DFT results

| formula | symmetry | system | theory | ΔE relative to the R3 ordered structure (100% unlike pairs) [meV/atom] |
|---|---|---|---|---|
| rhombohedral yttrium gallium aluminum oxide (YGaAl₂O₆) | R32 | R3 order with 25% unlike pairs | GGA-PBE | 71.72 |